{"compound": "Ag7AuAlGeSb", "space_group": "Cm", "method": "DFT-r2SCAN", "transverse sound velocity v_t of the polycrystalline aggregate [km/s]": 1.455, "θ_D^el [K]": 187.4}
{"compound": "InAlZn₂La₂", "space_group": "Cm, monoclinic", "method": "DFT-r2SCAN", "transverse sound velocity v_t of the polycrystalline aggregate [km/s]": 2.511, "θ_D^el [K]": 285.5}
{"compound": "La4BiSbAsTe", "space_group": "P-1", "method": "PET-OMat-S (machine-learned potential)", "transverse sound velocity v_t of the polycrystalline aggregate [km/s]": 2.070, "θ_D^el [K]": 212.0}
{"compound": "WMoZr₁₀", "space_group": "P1̄, triclinic", "method": "PET-OMat-S (machine-learned potential)", "transverse sound velocity v_t of the polycrystalline aggregate [km/s]": 1.756, "θ_D^el [K]": 210.8}
{"compound": "Hg₂AgPd₄", "space_group": "Immm, orthorhombic", "method": "DFT-r2SCAN", "transverse sound velocity v_t of the polycrystalline aggregate [km/s]": 1.710, "θ_D^el [K]": 224.7}
{"compound": "SnAg₂RaS₄", "space_group": "I222, orthorhombic", "method": "DFT-PBEsol", "transverse sound velocity v_t of the polycrystalline aggregate [km/s]": 1.618, "θ_D^el [K]": 184.0}
{"compound": "Ga2Al2PSbAs2", "space_group": "Pm", "method": "GFN1-xTB (tight binding)", "transverse sound velocity v_t of the polycrystalline aggregate [km/s]": 2.538, "θ_D^el [K]": 295.1}
{"compound": "RbK2Tl3I6", "space_group": "C2/m", "method": "PET-OMAD-S (machine-learned potential)", "transverse sound velocity v_t of the polycrystalline aggregate [km/s]": 1.065, "θ_D^el [K]": 101.6}